Computed values

Formula; Space group; Case; Functional; Remark; Surface energy [J/m²]
ScNbGa2Sb2; Amm2; (010) facet, t_film = 7.9 Å; GGA-PBE; doubtful: it includes the strain energy of another functional's geometry; 0.89